| compound | symmetry | functional | median energy of the optical transitions [eV] |
|---|---|---|---|
| CaAgAuSiS4 | C2 | r²SCAN0 | 7.683 |
| ordered BeSe0.5Te0.5 | I-42d | DFT (r2SCAN) | 6.200 |
| ScInCrWO8 | P3m1 | DFT (PBEsol) | 5.671 |
| CuGaBr4 | C2 | hybrid DFT (HSE06) | 8.968 |
| ordered CdS0.75Te0.25 | Cm | GW (G0W0 from HSE06) | 6.268 |
| PbZrO3 (lead(II) zirconate) | R-3c | hybrid DFT (HSE06) | 7.738 |
| TeSeO4 | Pmc21 | mTASK | 8.260 |
| BaSiN2 | I-42d | DFT (r2SCAN) | 7.404 |